DFT results

At the ωB97X-D3(BJ) level, gaseous Hf(NMe2)3(OSiH3)⁻ (doublet, anion of: tris(dimethylamido)(siloxo)hafnium) (remark: the ion is at best metastable) shows a highest dimethylamido-group spin population (Hirshfeld) of 0.07 and a Hirshfeld spin population on the siloxo ligand of 0.12.